First-principles data

| formula | space group | case | method | remark | surface energy [J/m2] | measured |
|---|---|---|---|---|---|---|
| AsP | R3m, rhombohedral | (11-20) surface plane, 5.4 Å thick film | DFT-PBEsol | - | 0.65 | - |
| TaTiRu2 | P4/mmm | (110) surface, 8.7 Å film | PW91 | doubtful: it includes the strain energy of another functional's geometry | 2.14 | - |
| WMoGe2Si2 | Amm2, orthorhombic | (0 1 0) surface plane, 4.6 Å thick film | PET-OMat-S (machine-learned potential) | - | 1.66 | - |
| rock-salt columbium carbide | Fm-3m, cubic | (0 0 1) surface plane, 17.9 Å thick film | DFT-PBE | - | 1.41 | NbC (Fm-3m): mean surface energy 2.35 J/m² |
| FeCoB2 | Pmn21, orthorhombic | (1 0 0) surface plane, 7.5 Å thick film | DFT-PBEsol | - | 3.41 | - |
| RuNiAl2 | P4/mmm, tetragonal | (1 1 0) surface plane, 10.5 Å thick film | DFT-PBEsol | - | 2.19 | - |
| WTiIr2O8 | Immm | (010) surface, 9.7 Å film | PBEsol+U | doubtful: it includes the strain energy of another functional's geometry | 1.62 | - |
| CsCl-type rhodium aluminide | - | (1 1 0) surface plane, 10.6 Å thick film | PET-OMAD-S (machine-learned potential) | - | 1.90 | - |